Computed values

* Zn₂SO₄ in #13, -0.75% biaxial strain in the (001) plane: PBE+D3(BJ) calculated VBM–CBM gap 2.48 eV